DFT results

Compound	Symmetry	Theory	Remark	Energy of formation [eV/atom]	lab value
ZrScTi2V2Ru2	#115	r2SCAN	-	-0.36	-
Sc4LiAg3	#123	PBEsol	-	-0.18	-
W8Re	#139	PBEsol	-	0.02	-
BaSi2	#212	vdW-DF3-opt2	-	-0.41	BaSi2 (Pnma): formation enthalpy = -36.6 kcal/mol, or -0.529 eV/atom (298 K)
Pb7S3Se3Te	#160	r2SCAN	-	-0.64	-
AgYF4	#123	PBEsol	-	-3.02	-
BeAg2GeSe4	#39	MS-PBEl	doubtful: it includes the strain energy of another functional's geometry	-0.24	-
SrTaO3	I4/mcm	PBEsol	-	-2.97	-
La2Pt	#166	r2SCAN	doubtful: it relaxed to a cell whose proportions differ from the given one's by over 8%	-0.87	-
CdAuP	P63/mmc	MACE-MPA-0 (machine-learned potential)	-	0.15	-
VHg	#11	SCAN+rVV10	-	0.22	-
Ga4BPAs4	#44	PBEsol	-	-0.16	-
LaPt2Ga	#194	BEEF-vdW	-	-0.98	-
Ti8AgAuIn6	#139	mBEEF	doubtful: it includes the strain energy of another functional's geometry	-0.28	-
VAsSiO	Pmma	r2SCAN	doubtful	-0.82	-
Fe5Sn4Si	P4/mmm	rev-vdW-DF2	doubtful: it includes the strain energy of another functional's geometry	0.15	-